Simulation summary

When a lead-for-iridium substitution in A15 Nb3Ir (1 in 8) is calculated with r²SCAN+SOC, the substitution energy is 2.68 eV.
We ran DFT-r2SCAN on the (100) surface of Rb5ClI4 [Immm] (10.0 Å film) and found that its computed smallest valence-to-conduction band gap at the same k-point is 4.171 eV.
We ran DFT-r2SCAN on a (110)-cut slab of TiW2Mn (about 9 Å thick, with Hf for the outermost Ti) (remark: doubtful) and found that its E_vac − EF is 4.58 eV.
We ran r²SCAN+rVV10 on a (110) slab of Ir4Ni5 [I4/mmm] (11.0 Å film) and found that its E_vac − EF is 5.32 eV.
When Hf3Ti2Sb3 [P6_3/mcm] is calculated with rMS-RPBEl, the N(E) within ~0.4 eV of EF is 0.818 states/eV per atom.
We ran DFT-r2SCAN on a neutral arsenic-site vacancy (next to 4 B) in InB5P3As3 [Cm] (36-atom cell) and found that its N(E) within ~0.4 eV of EF is 0.160 states/eV per atom.
We ran DFT-PBEsol on a sodium-for-calcium substitution (16-fold site) in Ca3PdZn8 [C2/m] (1 in 9) and found that its N(E) within ~0.4 eV of EF is 0.409 states/eV per atom.
When VRh [P4/mmm] is calculated with HISS, the N(E) within ~0.4 eV of EF is 0.763 states/eV per atom.